Computed values

With DFT (PBE), we obtain for LiPSe₂ (No. 12) a shortest distance from Li to another atom of 2.763 Å.